{"formula": "W(110) with one threefold-site O atom per two top-layer W atoms (2×1 periodicity)", "case": "surface O atom (bonded to 3 W, and to Mo of the adsorbate; 0.1 Å above the adsorbate-free surface's top heavy atom) beside reacted Mo(CO)6 (split into C5MoO5 (on O) and CO (on W)), areal coverage of 0.88 per square nanometer", "xc": "r2SCAN+rVV10", "remark": "other products may be lower", "smallest bond length d(O–W) [Å]": 2.06, "longest O-W bond distance [Å]": 2.11, "length of the O-Mo bond to the adsorbed species [Å]": 2.24}